First-principles data

* (100)-oriented Hf3CSb surface (Cmcm, no. 63), slab thickness = 7.0 Å: DFT (r2SCAN) γ_surf 2.14 J/m2
* (010)-oriented FeSbSe surface (P21/c, no. 14), slab thickness = 9.0 Å: DFT (r2SCAN) γ_surf 0.97 J/m2
* (100)-oriented Y4CS3 surface (I4/mmm, no. 139), slab thickness = 13.4 Å: DFT (r2SCAN) γ_surf 0.72 J/m2
* RbPS3 (Immm), (110) surface, 5.4 Å film: DFT (PBEsol) γ_surf 0.07 J/m2
* (110)-oriented Al2NiNb surface (P4/mmm, no. 123), slab thickness = 6.0 Å: hybrid DFT (HSE06) (remark: doubtful: it includes the strain energy of another functional's geometry) γ_surf 2.02 J/m2
* (11-20)-oriented ordered Hf2CSi0.5Ge0.5 surface (P-6m2, no. 187), slab thickness = 4.9 Å: MACE-MPA-0 (machine-learned potential) γ_surf 2.05 J/m2
* (110)-oriented HgAg2GeS2Se2 surface (Fmm2, no. 42), slab thickness = 11.5 Å: r²SCAN+SOC (remark: doubtful: it includes the strain energy of another functional's geometry) γ_surf 0.42 J/m2
* (010)-oriented GaInTe3 surface (Cc, no. 9), slab thickness = 19.2 Å: DFT (PBEsol) γ_surf 0.29 J/m2
* (11-20)-oriented SnCd4S4Se surface (R3m, no. 160), slab thickness = 3.9 Å: DFT (PBEsol) γ_surf 0.27 J/m2
* (110)-oriented Pt5Fe4Nb surface (P4/mmm, no. 123), slab thickness = 7.7 Å: hybrid DFT (HSE06) (remark: doubtful: it includes the strain energy of another functional's geometry) γ_surf 2.13 J/m2
* (001)-oriented CuBa2O4 surface (I4/mmm, no. 139), slab thickness = 19.1 Å: SevenNet-l3i5 (machine-learned potential) γ_surf 0.29 J/m2
* (100)-oriented GaIn2As2Sb surface (I-4m2, no. 119), slab thickness = 6.4 Å: DFT (r2SCAN) γ_surf 0.56 J/m2
* (11-20)-oriented TiS surface (P63/mmc, no. 194), slab thickness = 4.8 Å: DFT (PBEsol) γ_surf 1.46 J/m2
* (010)-oriented PdIrHf2 surface (Cmcm, no. 63), slab thickness = 9.6 Å: DFT (r2SCAN) γ_surf 1.98 J/m2
* Ca4IrCu (C2/c), (001) surface, 5.3 Å film: optB88-vdW (remark: doubtful: it includes the strain energy of another functional's geometry) γ_surf 0.56 J/m2
* (110)-oriented ordered Sc0.4In0.4Ga0.2N surface (C2/m, no. 12), slab thickness = 12.1 Å: DFT (r2SCAN) γ_surf 2.11 J/m2
* (110)-oriented Au3RhHf2 surface (P4mm, no. 99), slab thickness = 9.8 Å: DFT (r2SCAN) γ_surf 1.46 J/m2
* (100)-oriented InAuSr surface (Pnma, no. 62), slab thickness = 3.8 Å: MACE-MPA-0 (machine-learned potential) γ_surf 0.64 J/m2
* (11-20)-oriented Sc2SbTe surface (R-3m, no. 166), slab thickness = 8.2 Å: DFT (PBEsol) γ_surf 0.97 J/m2
* (11-20)-oriented YLaSeS surface (R3m, no. 160), slab thickness = 8.0 Å: DFT (LDA) (remark: doubtful: it includes the strain energy of another functional's geometry) γ_surf 1.21 J/m2
* (110)-oriented GaPtZrLi surface (F-43m, no. 216), slab thickness = 11.1 Å: DFT (r2SCAN) γ_surf 1.72 J/m2
* (110)-oriented HgCu2SiSe2Te2 surface (Fmm2, no. 42), slab thickness = 8.9 Å: DFT (r2SCAN) γ_surf 0.47 J/m2
* (100)-oriented Sn2IrRhCa surface (P4/nmm, no. 129), slab thickness = 8.8 Å: hybrid DFT (HSE06) (remark: doubtful: it includes the strain energy of another functional's geometry) γ_surf 1.08 J/m2
* (100)-oriented ordered Mg0.5Hg0.5Se surface (Pna21, no. 33), slab thickness = 7.4 Å: r²SCAN+D3(BJ)-ATM+SOC (remark: doubtful: it includes the strain energy of another functional's geometry) γ_surf 0.39 J/m2
* (010)-oriented Rh2BaSi2 surface (P21/c, no. 14), slab thickness = 10.0 Å: DFT (r2SCAN) γ_surf 1.33 J/m2
* (001)-oriented Co6Ti5Sc surface (Immm, no. 71), slab thickness = 18.9 Å: DFT (r2SCAN) (remark: doubtful) γ_surf 2.43 J/m2
* Hf5Fe4Pd (P4/mmm), (101) surface, 9.1 Å film: hybrid DFT (HSE06) (remark: doubtful: it includes the strain energy of another functional's geometry) γ_surf 2.10 J/m2
* AuCu3Sn4 (P-3m1), (10-10) surface, 3.6 Å film: SevenNet-l3i5 (machine-learned potential) γ_surf 0.43 J/m2
* (001)-oriented CrBaO4 surface (Cmcm, no. 63), slab thickness = 11.9 Å: DFT (r2SCAN) γ_surf 0.26 J/m2
* W3Mo3Al2 (R32), (10-10) surface, 4.0 Å film: DFT (r2SCAN) γ_surf 2.89 J/m2
* (100)-oriented ZnSrAsF surface (P4/nmm, no. 129), slab thickness = 4.1 Å: SevenNet-l3i5 (machine-learned potential) γ_surf 0.49 J/m2
* (110)-oriented ordered In0.5Ga0.5As0.5Sb0.5 surface (P4mm, no. 99), slab thickness = 16.1 Å: DFT (LDA) (remark: doubtful: it includes the strain energy of another functional's geometry) γ_surf 0.36 J/m2